- amorphous SiO2 on amorphous InGaZnO4, O vacancy with added H (charge +3; 3.0 Å into the amorphous InGaZnO4 from the interface; nearest its centre are H at 0.0 Å, O at 1.0 Å and Zn at 2.4 Å) in a stack: PBEsol on HSE06 geometries (remark: atoms' shifts narrowly missed their lab check; one small model of the interface; includes a wider rearrangement of the stack; an unsure alignment; atoms move off their sites; the passivant doesn't stay bonded at the defect) O 1s ΔBE due to the defect (initial state, single atom, r = 1.0 Å from the defect centre) 0.99 eV, Zn 2p ΔBE due to the defect (initial state, single atom, r = 2.4 Å from the defect centre) 0.12 eV, Zn 2p ΔBE due to the defect (initial state, single atom, r = 2.5 Å from the defect centre) 0.48 eV, O 1s ΔBE due to the defect (initial state, single atom, r = 2.6 Å from the defect centre) 0.24 eV, In 3d ΔBE due to the defect (initial state, single atom, r = 2.7 Å from the defect centre) 0.92 eV, defect-induced O 1s core-level binding energy shift (initial-state approximation, single atom at 3.0 Å from the defect centre, 3rd highest in value of 3 groups there) -0.60 eV
- monoclinic HfO2 (space group P21/c), C on O's site next to Sn on Hf's site, charge -1, spin 1/2, on the O site with 4 Hf at a mean 2.20 Å, about C1 symmetry, nucleus: Hf with 6 O at 2.03 to 2.28 Å and 1 C at 2.24 Å, 2.24 Å from the atom with the most spin: r2SCAN on HSE06 geometries (remark: this charge is never the stable one; the isotropic part lacks core polarization) isotropic hyperfine coupling constant of ¹⁷⁷Hf 60.8 MHz, ¹⁷⁷Hf anisotropic hyperfine parameter b (A∥ = a + 2b) 8.02 MHz
- aqueous conversion of C4H5O5⁻ (singlet, protonated at alcohol O and carboxyl O) to C4H5O5⁻ (singlet, closed by a hydrogen bond from an acidic OH to another of its oxygens, protonated at alcohol O and carboxyl O), ligand, in any protonation state: L-malate: r2SCAN-D4/SMD//B3LYP-D4 with no outer waters (remark: not checked against measurements) standard Gibbs energy difference (products − reactants) at 25 °C -19.8 kJ/mol
- CCHCHCHC adsorbed on Al/Co-terminated CoAl(110) precovered with 13.2 Al per nm², 0.91 nm² cell: rev-vdW-DF2 smallest bond length between C of the adsorbate and Al of the surface 1.97 Å, longest C-C bond length in the adsorbate 1.42 Å, maximum C-H bond length within the adsorbate 1.10 Å
- amorphous In2O3, O atom (bonded to 4 In; 3.93 Å from the defect) at interstitial H (charge -1; as H on metal; nearest metals In at 1.8 Å, In at 2.0 Å, In at 3.1 Å, In at 3.2 Å and In at 3.2 Å): r2SCAN (remark: not checked against measurements; a learned potential made the glass; usually not the lowest form at this charge; without the cell's charged background, about 0.2 eV higher per unit of positive charge; with the core hole its sign may differ) O 1s binding energy shift in the initial-state approximation, relative to the O mean in the pristine film 0.37 eV, O 1s binding energy shift without final-state effects, relative to the same atom in the absence of the defect -0.11 eV
- SiGe (F-43m) with Se on 3.12% of the Ge sites (7.3×10²⁰ cm⁻³), ordered alloy, periodic array of neutral dopants, at the undoped r2SCAN lattice, site symmetry -43m: r2SCAN (remark: not checked against measurements) mean NN distance d_NN of Se 2.554 Å, magnitude of the Se off-centring from the lattice site 0.00 Å, average nearest-neighbor distance of the replaced atom in the undoped crystal 2.402 Å
- a-Hf2Si2O5N2, reaction Si-N + HCl → Si-Cl + H-N of one molecule with one Si-N bond, for one 1.7 Å bond between the attacked Si (bound to 3 O, 1 N) and the leaving N (bound to 2 Si, 2 Hf, at 88°, 121° and 142° to the bond), selected for a low-energy transition state: rev-vdW-DF2 on r2SCAN+rVV10 geometries (remark: the same calculation in r2SCAN+rVV10 missed its lab check on reaction energies; a learned potential made the glass; the search is unsure in glasses with a metal; the attacked bond doesn't fully break) product-state energy with the free molecule plus empty glass as the zero of energy (negative = more stable) 0.58 eV
- hydroxylated α-Al2O3(0001), with 15.3 bridging OH per nm², Si atom (in C2H7NSi; bonded to H and N, and to 2 O of the surface) of the adsorbed product of the step O-H* + O-SiH(NMe2)2* → (O)2SiH(NMe2)* + HNMe2 (earlier: SiH(NMe2)3 binds at O-H and loses NMe2 as HNMe2), coverage 0.73 per nm²: r2SCAN ΔSCF on r2SCAN+rVV10 geometries (remark: its lab check passed, but had no case like this; the product may have lower forms) BE(Si 2p3/2) relative to E_vac of the surface prior to adsorption (single-line experimental calibration) 105.62 eV
- amorphous 5:1:6 indium-gallium-zinc oxide, In atom (bonded to 6 O; 3.27 Å from the defect) at an O vacancy (charge 0; the missing O was bonded to 4 Zn; nearest metals Zn at 1.5 Å, Zn at 1.6 Å, Zn at 1.7 Å, Zn at 2.9 Å and Zn at 3.2 Å): LAK on r2SCAN geometries (remark: such values missed their lab check, which had only other elements; a learned potential made the glass) QCC C_Q for In-115 314 MHz
- (2×2)-O/Ru(0001) (0.25 ML, hcp hollow), P atom (bonded to 3 Cl, and to Ru of the surface) of intact adsorbed PCl3, 0.99 nm⁻² coverage: r2SCAN+rVV10 (remark: at best metastable, as a reacted form is lower) P–Cl bond length 2.06 Å, P–Ru bond length to the surface 2.22 Å, z − z(top heavy atom of the adsorbate-free surface) 1.1 Å
- near-surface N out-diffusion in Mo(100), weakest-bound of 4 N adatoms per supercell (5.0 atoms/nm²), from its preferred site 2.15 to 4.3 Å below the surface to its preferred subsurface site in the top 2.15 Å, others still adsorbed: r2SCAN+rVV10 + harmonic transition-state theory on rescaled rev-vdW-DF2 geometries and vibrations (remark: not checked against measurements) log₁₀[k(200 °C)/s⁻¹] -11.4, log₁₀[k(300 °C)/s⁻¹] -7.1, log₁₀[k(400 °C)/s⁻¹] -4.1
- polar orthorhombic (Pca21) HfO2 with Mg on 6.25% of the cation sites and compensating vacancies on 3.12% of the O sites, biaxially strained (-2%) (001) film, single Hf30Mg2O62 SQS, coherent polarization reversal by exchange of the polar and nonpolar spacer layers: HSE06 on r2SCAN+rVV10 geometries (remark: not checked against measurements) polarization switching barrier 64.7 meV per formula unit
- HF-promoted aqueous-phase hydrolysis of the Si-O linkage in the Si(OSiH3)3-OH cluster representing SiO2, 3 added explicit waters, c(etchant) = 1 mol/L, associative path instead of the lowest path located: PBE0-D3(BJ)/SMD//B3LYP-D4 (remark: this method missed its lab check) Gibbs energy of activation at 25 °C taken as the largest increase from the reactants or any preceding minimum 84.0 kJ/mol
- amorphous 10:1:1 indium-gallium-zinc oxide, Ga atom (bonded to 4 O; to 5 O without the defect; 3.91 Å from the defect) at an O vacancy (charge +2; the missing O was bonded to 3 In and 1 Ga; nearest metals Ga at 2.2 Å, In at 2.3 Å, In at 2.8 Å and Ga at 3.9 Å): LAK on r2SCAN geometries (remark: such values missed their lab check; a learned potential made the glass; includes a lasting rearrangement of the glass) ⁷¹Ga C_Q -20.7 MHz
- Sn substituting for one Ti atom at a depth of 3.1 Å in Si/Ti-terminated TiSi(210), unit-cell axes b < c < a: r2SCAN+rVV10 on rescaled rev-vdW-DF2 geometries (remark: the same calculation in rev-vdW-DF2 missed its lab check on pure metals) substitution energy referenced to solid α-Sn and solid Ti 4.21 eV, ΔE_seg (this site minus the equivalent site at 5.1 Å depth) -0.68 eV
- self-trapped holes (a peroxide at charge +2) in amorphous Ga-Zn oxide (Ga:Zn = 1:2), Fermi energy at the CB minimum, relative to the defect-free film: HSE06 (relaxed in HSE06) (remark: a learned potential made the glass; not checked against measurements, and a related check on crystals missed) site-to-site standard deviation of the formation energy with E_F at the valence band maximum, q = +2 0.54 eV, site-to-site standard deviation of the formation energy with E_F at the valence band maximum, q = +1 0.14 eV
- gallium zinc oxide (amorphous, 5 Ga per 1 Zn), O atom (bonded to 3 Ga; 3.99 Å from the defect) at an O vacancy (charge 0; the missing O was bonded to 3 Ga; nearest metals Ga at 1.3 Å, Ga at 1.4 Å, Ga at 3.0 Å, Ga at 3.2 Å and Ga at 3.5 Å): HSE06 on r2SCAN geometries (remark: such values missed their lab check; a learned potential made the glass; includes a lasting rearrangement of the glass) C_Q(¹⁷O) 6.20 MHz
- Ni2Si (space group Pnma, orthorhombic), zirconium diffusion by exchange with a vacancy, substitutional on the Ni site, paired with a Ni vacancy, b < a < c setting: r2SCAN QTAIM charge of Zr in the ground-state configuration 1.58 e, Zr magnetic moment in the lowest-energy configuration 0 μ_B, relaxation volume Ω_rel of the lowest-energy state 8.6 Å^3, d_min(Zr-Ni) in the lowest-energy configuration 2.61 Å, d_min(Zr-Si) in the lowest-energy configuration 2.62 Å
- lone Mo adatom on stepped Re(0001) at the B step (triangular microfacet): r2SCAN+rVV10 (remark: this method missed its lab check on barriers) migration barrier on the upper terrace, by hopping 0.322 eV, E_a for hopping along the step foot 0.302 eV, E_a for step descent by hopping (initial state at the upper step edge) 1.437 eV, additional step-edge barrier for hopping down, taken as descent saddle energy minus terrace saddle energy 1.139 eV, step-down diffusion barrier via atomic exchange, relative to the upper-edge site 0.946 eV, E_ES (exchange), descent saddle relative to terrace saddle 0.647 eV
- amorphous 3:1:1 indium-gallium-zinc oxide, Zn atom (bonded to 4 O; to 5 O without the defect; 2.99 Å from the defect) at an O vacancy holding one H (charge -1; as H on metal; the missing O was bonded to 2 In and 2 Zn; nearest metals Zn at 1.9 Å, In at 2.2 Å, In at 2.3 Å, Zn at 2.3 Å and Zn at 3.0 Å): r2SCAN (remark: such values missed their lab check; a learned potential made the glass; it may ionize in a larger cell; metals trap two of the electrons, and in HSE06 such forms are almost never as stable as charge +1) C_Q (e²qQ/h) of ⁶⁷Zn -17.3 MHz, asymmetry parameter η of the electric field gradient tensor 0.83
- bilayer of GaSe-type Ga2SeTe (Se-Ga-Ga-Te from the bottom) sliding from AbbA BccB to AbbA CaaC stacking, stacking listed bottom to top, anions in uppercase: r2SCAN+rVV10 fixed lattice constant (a = a_monolayer) 3.914 Å
- Ge, nearest-neighbor S_Ge–Va_Ge pair, at the measured lattice, charge +1, spin 1/2, about Cs symmetry, nucleus: Ge with 4 Ge at 2.45 to 2.46 Å, 4.16 Å from the atom with the most spin: HSE06 (remark: probably depends on the cell's size; sensitive to the k-mesh; rough, as it's sensitive to the k-mesh; the isotropic part lacks core polarization) germanium-73 hyperfine tensor eigenvalue closest to zero -3.82 MHz, ⁷³Ge A-tensor principal component (second largest in magnitude) -3.94 MHz, germanium-73 hyperfine interaction along the principal axis of strongest coupling -10.4 MHz
- the gas-phase ligand exchange HfI4 + Zn(C2H5)2 → Hf(C2H5)I3 + Zn(C2H5)I: r2SCAN-D4 on a saddle from the learned potential OrbMol-v2 (remark: not checked against measurements; DFT didn't confirm this saddle) singlet transition-state energy without ZPE relative to the free reactants -34.3 kJ/mol
- the gas-phase ligand exchange Ni(acac)2 + SiH3N(CH3)2 → Ni(N(CH3)2)(acac) + SiH3OC(CH3)(CHC(CH3)(O)), acac: acetylacetonate: PW6B95-D3(BJ)//ωB97X-D3(BJ) (remark: not checked against measurements; a ground state's spin is unsure) heat of reaction ΔH at 298 K 112.5 kJ/mol
- the first intermediate in the aqueous cleavage of the Si-N bond of SiF3-N(SiH3)2 (a cluster model of silicon nitride) by H3PO4, 2 further explicit waters, etchant at 1 mol/L, associative path; at this point: adduct: ωB97M-V/SMD//B3LYP-D4 Si-N Wiberg bond order (bond to the leaving group) 0.76, IAO net charge q(Si) of the central atom 1.98 e, IAO atomic charge on the departing N atom -1.33 e, Si–O Wiberg index for the newly created bond 0.54
- gas-phase protolysis Ir(CH2CHCHCH2)Cp + HCOOH → Ir(CH2CHCHCH2)(HCOO) + CpH: PBE0-D3(BJ)//ωB97X-D3(BJ) (remark: the same calculation in ωB97M-V missed its lab check on transition metals' reaction enthalpies) heat of reaction ΔH at 298 K 128.7 kJ/mol
- Si3≡Si• dangling bond near the HfO2/Si(001) interface, 0.7 Å into the Si from interface 2, the lower (001) face of Si against HfO2, total charge 0, reaction: Si-F + H2O → Si-OH + HF: HSE06 (remark: one path at one site in one model; an end point may not be fully relaxed; the path dips below its start; the path dips below its end; not checked against measurements) reaction energy 0.26 eV
- amorphous InGaZnO4 with 6.9 OH per nm², reaction O-SiMe2(NMe2)* + H2O → O-SiMe2(OH)* + HNMe2 (co-reactant's ligand exchange; following O-H* + SiMe2(NMe2)2 → O-SiMe2(NMe2)* + HNMe2; the grafted Si is bonded to one O of the surface), 1.16 nm² cell: r2SCAN+rVV10 (remark: not checked against measurements; one patch of a glass that a learned potential made; the by-product is still bonded) reaction energy from isolated reactants to adsorbed products (before desorption) 0.08 eV
- amorphous 2:1:3 indium-gallium-zinc oxide, Zn atom (bonded to 5 O at 1.89 to 2.41 Å), quenched sample no. 4, free of defects: r2SCAN with semicore states (remark: such values missed their lab check; a learned potential made the glass) C_Q (e²qQ/h) of ⁶⁷Zn -23.7 MHz
- acac ligand fragmentation (acac* → CH3C(O)CHC(CH2)O* + H*) on Ir(100), acac: acetylacetonate: harmonic transition-state theory on rev-vdW-DF2 (remark: this method missed its lab check on barriers) log10 k_fwd (s⁻¹) at 200 °C 7.8, log10 k_fwd (s⁻¹) at 300 °C 8.6, log10 k_fwd (s⁻¹) at 400 °C 9.1, 300 °C reverse rate constant per site at unit coverages, log10(k/s⁻¹) 3.7
- monoclinic Ga2O3, nearest-neighbor C_O–Li_Ga pair, charge +2, at a 6-fold site of Ga, 3-fold site of O and a 4-fold site of O, C1 symmetry, local vibrational mode: the 2nd highest of 3, mainly a stretch of O-C: RPBE at r2SCAN's lattice (remark: its lab check passed, but had no case like this; the structure may be metastable in r2SCAN) harmonic frequency ω 1237 cm-1
- inward diffusion of fluorine at the Si-terminated (021) surface of C49 TiSi2, axes a < c < b, the most weakly bound atom of an adsorbed layer of 4.9 F atoms/nm² (4 per cell), with the others left on the surface, from its most stable site on the surface to that up to 2.37 Å deep: rev-vdW-DF2 (remark: not checked against measurements; the real surface would probably be partly covered by its own adatoms; rough, as the saddle is mainly a motion of other atoms; the saddle leads to a state with a displaced host atom) frequency prefactor evaluated at 300 °C 1.4e+12 s⁻¹